{"compound": "FeNiB₂", "space_group": "No. 26", "method": "GGA-PBE", "remark": "doubtful: it includes the strain energy of another functional's geometry", "formation energy referenced to the Pnma phases of FeB and NiB [meV atom⁻¹]": -24.18}